| Compound | Case | Theory | Remark | Result |
|---|---|---|---|---|
| amorphous InGaZnO4 with a low mass density of 4.75 g cm⁻³ | O atom (bonded to 1 Ga and 2 Zn; 3.40 Å from the defect) at an O vacancy holding one H (charge -1; as H on metal; the missing O was bonded to 1 In and 2 Ga; nearest metals Ga at 1.6 Å, Ga at 1.8 Å, In at 2.3 Å, Zn at 3.2 Å and Zn at 3.2 Å) | HSE06 on r2SCAN geometries | such values missed their lab check; a learned potential made the glass; metals trap two of the electrons, and in HSE06 such forms are almost never as stable as charge +1 | nuclear quadrupole coupling constant C_Q of ¹⁷O 5.15 MHz |
| the gas-phase reaction [Lu(OtBu)3]2 → 2 Lu(OtBu)3 | - | ωB97M(2)//PBE0-D3(BJ) | not checked against measurements | enthalpy of dissociation at 298 K 334.0 kJ mol⁻¹ |